DFT results

According to LAK, tetragonal Pb5Bi2OSe in P4/mmm (in the unit cell of Ba5Bi2OSe) has a density of states within about 0.2 eV of the Fermi level of 0.154 states/eV per atom.

According to r²SCAN, MgZnO2 in C2/m (at 16 GPa) has a longest distance from Zn to its first shell of neighbours of 2.096 Å and a change in volume of -7.200 %.

According to PET-OMat-S (machine-learned potential), monoclinic Al2B2PAs3 in Cm has an energy of formation of -0.09 eV per atom.

At the r²SCAN level, GeTe in Pm-3m shows a density of states within about 0.2 eV of the Fermi level of 0.607 states/eV per atom and a mean Fermi velocity of 9.725 10⁵ m/s.

At the LDA level, C16H8Br2As2O2 in P21/c (remark: doubtful: it includes the strain energy of another functional's geometry) shows an energy of formation of -0.03 eV per atom.

At the PBEsol level, hexagonal MnFeGe (uniaxial strain ∥ [1-100]: +2%) shows a net moment of 0.91 μB per atom.

According to HSE06, rhombohedral Mg2PbHg2Te5 in R3m has a theoretical band gap of 0.79 eV.

At the r²SCAN+rVV10 level, monoclinic BaAl2ZrO6 in P21/c (pressurized to 5 GPa) shows a hole mass (harmonic mean over directions) of 1.488 m_e.

At the HSE06 level, orthorhombic Mg2ZnSnSe4 in Pmm2 shows a density of states within about 0.2 eV of the Fermi level of 0.089 states/eV per atom.

According to OFR2, RuB in P-6m2 (+0.8% uniaxial strain along [11-20]) has a volume of 10.1 Å³ per atom.

According to PBEsol, orthorhombic SrPb3Ti4O12 in Amm2 has a hole mass (harmonic mean over directions) of 0.597 m_e.

At the r²SCAN level, tetragonal Cs5AuO2Te in P4/mmm shows a volume of 39.3 Å³ per atom.